PBE run on trigonal VSn4S9Se (No. 156) (remark: doubtful: it includes the strain energy of another functional's geometry) finished: formation enthalpy = -0.36 eV per atom
r2SCAN run on orthorhombic PtNiSi2 (No. 31) finished: formation enthalpy = -0.57 eV per atom